{"formula": "(101) As2BaO8Zr surface", "sg": "C2/m", "xc": "r²SCAN", "surface energy σ [J/m^2]": 0.6}